Calculated properties

Mg2Zr (I4/mmm, No. 139) | r²SCAN | magnetic moment 0.0 μ_B/atom
AgVNO5 (C2, No. 5) | r2SCAN+U+rVV10 | magnetic moment 0.0 μ_B/atom
W3Sn2 (P4/mmm, No. 123) | r²SCAN | magnetic moment 0.0 μ_B/atom
BiScTe3 (R-3m, No. 166) | r2SCAN+rVV10 | magnetic moment 0.0 μ_B/atom
AlTa3N6 (C2/m, No. 12) | r²SCAN | magnetic moment 0.0 μ_B/atom
Co2Ni (Cmcm, No. 63) | r²SCAN | magnetic moment 1.4 μ_B/atom
Co2GaTaS6 (R3m) | r2SCAN+rVV10 (remark: the magnetic order is undecided) | magnetic moment 0.1 μ_B/atom
IrSbTe4 (P2_1/c, No. 14) | r2SCAN+rVV10 | magnetic moment 0.0 μ_B/atom
Ca2SiO4 (dicalcium silicate) (C2/m, No. 12) | r²SCAN | magnetic moment 0.0 μ_B/atom
SrZr2NbN5 (P-1, No. 2) | r²SCAN | magnetic moment 0.0 μ_B/atom
NaMn(SO4)2 (C2/m, No. 12) | r2SCAN+U | magnetic moment 0.0 μ_B/atom
Cr8B (I4/mmm, No. 139) | r²SCAN | magnetic moment 0.1 μ_B/atom
Cr2Sn2S5 (P2/c, No. 13) | HSE06+D3 | magnetic moment 0.0 μ_B/atom
ZrTaV2Se6 (Pmc2_1, No. 26) | r2SCAN+rVV10 | magnetic moment 0.0 μ_B/atom
Sc2VON2 (Immm) | r²SCAN | magnetic moment 0.0 μ_B/atom
Ta2RhZn (C2/m) | r²SCAN | magnetic moment 0.0 μ_B/atom
TiMnAuP (P4/mmm, No. 123) | r2SCAN+rVV10 (remark: the magnetic order is undecided) | magnetic moment 0.5 μ_B/atom
Cd2Sc2O5 (P-3m1, No. 164) | r²SCAN | magnetic moment 0.0 μ_B/atom
NaLaRu4As4 (Cmmm, No. 65) | r²SCAN | magnetic moment 0.0 μ_B/atom
AgPdNbO4 (Ama2) | r²SCAN | magnetic moment 0.0 μ_B/atom
Cr5C2Se (P1, No. 1) | r²SCAN | magnetic moment 0.3 μ_B/atom
CoPdO4 (P2/c, No. 13) | r2SCAN+U | magnetic moment 0.2 μ_B/atom
NiGa2Nb8Te8 (I222) | r2SCAN+rVV10 | magnetic moment 0.0 μ_B/atom
HfVPt6 (Fm-3m, No. 225) | r²SCAN | magnetic moment 0.2 μ_B/atom
Si3As2Se3 (P1) | r2SCAN+rVV10 | magnetic moment 0.0 μ_B/atom
NiPd3Cu2 (P4/mmm) | r²SCAN (remark: the magnetic order is undecided) | magnetic moment 0.2 μ_B/atom
CrB2C2 (Pnnm, No. 58) | r²SCAN | magnetic moment 0.0 μ_B/atom
Ge2Sb2Se7 (Pmmn, No. 59) | r2SCAN+rVV10 | magnetic moment 0.0 μ_B/atom
Y4B (P-31m) | r²SCAN (remark: the magnetic order is undecided) | magnetic moment 0.1 μ_B/atom
CoP (Pnma) | GGA-PBEsol | magnetic moment 0.0 μ_B/atom
YCu3ScTc3O12 (R-3, No. 148) | r2SCAN+U+rVV10 | magnetic moment 0.3 μ_B/atom
K2P7I11 (P1, No. 1) | r2SCAN+rVV10 | magnetic moment 0.0 μ_B/atom